First-principles data

| formula | symmetry | case | theory | remark | result |
|---|---|---|---|---|---|
| magnesium lutetium titanium oxide MgLu2TiO6 | No. 14 | substitutional Fe impurity at the Ti site (FeTi), 1 in 4 | HSE06 | doubtful | calculated largest eigenvalue gap in the neighborhood of the Fermi level 2.239 eV |
| stannite-type CuMn2InSe4 | - | neutral Cu-on-Mn antisite (CuMn), 32-atom cell | r²SCAN | - | average outward breathing displacement of the defect's nearest neighbours -0.096 Å; maximum change in position of a host atom 0.101 Å |
| ZrV4Ru5 | P4/mmm | (110) surface, 8.4 Å film | HSE06 | doubtful: it includes the strain energy of another functional's geometry | surface energy γ 2.57 J m⁻² |
| Ca2MgSbBi | Cmc21 | - | optB88-vdW | - | average electron effective mass 0.28 m_0 |
| B4PAsSb2 | Pmm2 | neutral P-on-Sb antisite (site 1 of 2), 64-atom cell | PBEsol | - | calculated largest eigenvalue gap in the neighborhood of the Fermi level 0.233 eV; calculated occupied-unoccupied gap 0.233 eV |
| Ni2AgIn intermetallic | No. 164 | - | PBEsol | - | volume per atom 16.1 A^3/atom |
| TiTaMo2 | Cmcm | (001) surface, 4.5 Å film | PBEsol | - | DOS near EF (about ±0.2 eV) 1.448 states/eV per atom |
| Cd6Zn6S9Te2Se | No. 157 | - | Stillinger-Weber (force field) | - | K0 76 GPa |
| Pd2Te2SeS | No. 156 | 2D slab, 2 layers | rev-vdW-DF2 | doubtful | vacuum work function 6.10 eV |
| magnesium yttrium silicide Mg2YSi2 | No. 123 | neutral Mg-site vacancy (VMg) (site 2 of 2), 30-atom cell | r²SCAN | - | average outward breathing displacement of the defect's nearest neighbours -0.162 Å; maximum change in position of a host atom 0.324 Å |
| ScHfAg4 intermetallic | No. 123 | (110)-oriented surface, 9.9 Å film | MS1 | doubtful: it includes the strain energy of another functional's geometry | surface energy γ 1.30 J m⁻² |
| Ti2Pd2In | P4/mbm | (100) surface, 7.4 Å film | r2SCAN+SOC | - | DOS near EF (about ±0.2 eV) 1.035 states/eV per atom |
| CaAlAsO | P63mc | (11-20) surface, 5.8 Å film | r²SCAN | - | ionization potential 4.74 eV |
| Zr4Ta2Si3C2 | C2 | - | LDA | doubtful: it includes the strain energy of another functional's geometry | formation energy from the elements -0.39 eV/atom |
| sodium gallium oxide NaGaO2 | No. 122 | (110)-oriented surface, 5.5 Å film | SevenNet-0 (machine-learned potential) | - | surface energy γ 1.01 J m⁻² |
| La3ZnAl3Si2 | P-62m | - | HSE06 | doubtful: it includes the strain energy of another functional's geometry | formation energy from the elements -0.61 eV/atom |
| Sn3GeSe4 | Cmc21 | - | PET-OMat-S (machine-learned potential) | doubtful: it includes the strain energy of another functional's geometry | formation energy from the elements -0.38 eV/atom |
| inverse perovskite Ba3GeO(100) slab | No. 62 | 15.1 Å film | SOGGA | - | EA 1.62 eV |
| cobalt platinum nickel silicide CoPt2Ni2Si4 | No. 156 | - | PET-OMat-S (machine-learned potential) | - | K0 138 GPa |
| VCr5 intermetallic | No. 65 | neutral Cr-site vacancy (v_Cr) (next to 4 Cr and 4 V), 24-atom cell, V-rich | HSE06 | doubtful: it includes the strain energy of another functional's geometry | formation energy 3.54 eV |
| SrMg2Ag intermetallic | No. 63 | (001)-oriented surface, 12.6 Å film | HSE06 | - | DOS near EF (about ±0.2 eV) 0.460 states/eV per atom |
| In2Ga2N3As | No. 8 | - | HSE06 | - | DOS near EF (about ±0.4 eV) 0.083 states/eV per atom |
| TaPt2Ni intermetallic | No. 59 | (100)-oriented surface, 6.6 Å film | HSE06 | doubtful: it includes the strain energy of another functional's geometry | surface energy γ 2.18 J m⁻² |
| nickel copper tin antimonide Ni6Cu3Sn2Sb | No. 164 | substitutional Pd impurity at the Ni site (PdNi) (next to 4 Cu, 1 Sb and 3 Sn), 1 in 24 | HSE06 | - | DOS near EF (about ±0.4 eV) 0.361 states/eV per atom |
| hafnium tungsten titanium oxide Hf2WTiO8 | No. 6 | - | PBEsol | - | DOS near EF (about ±0.4 eV) 0.395 states/eV per atom; spin polarization near the Fermi level 18.21 %; maximum local spin moment 0.246 Bohr magnetons |
| RuNi5 intermetallic | No. 38 | - | PBEsol | - | volume per atom 11.0 A^3/atom |
| Co4Ga3Al | P4/mmm | (110) surface, 4.0 Å film | LDA | - | magnetic moment 0.27 μ_B/atom |
| zirconium copper carbide Zr4CuC2 | No. 63 | - | r²SCAN | - | cell parameter a 3.384 Å; lattice constant b 11.21 Å; lattice parameter c 11.87 Å |
| Ru3CoNiAl5 intermetallic | No. 99 | neutral Ru-site vacancy (VRu) (next to 8 Al, 1 Co and 5 Ru), 40-atom cell, from the pure elements | vdW-DF-cx | doubtful: it includes the strain energy of another functional's geometry | formation energy 1.45 eV |
| palladium platinum silicide Pd4Pt4Si | No. 8 | - | PET-MAD-S 1.6 (machine-learned potential) | - | volume per atom 14.8 A^3/atom |
| Ca3Ga4Al2 intermetallic | No. 12 | neutral Ca-site vacancy (VCa) (12-fold site), 27-atom cell | r²SCAN | - | DOS near EF (about ±0.4 eV) 0.342 states/eV per atom |
| Ra2TeF2 | No. 139 | - | r²SCAN | - | volume per atom 29.3 A^3/atom |